Computed values

H interstitial defect in the vicinity of the monoclinic HfO2(001)/a-SiO2 interface (3.2 Å into the amorphous SiO2 from interface 2, bonded to 1 O at charge +1, bonded to 1 Si at charge -1) was studied in HISS (remark: one site in one model; its depth differs with its charge; the same calculation in HSE06 missed its lab check), where its trap level Et(+1/-1) above EV of monoclinic HfO2 equals 5.39 eV.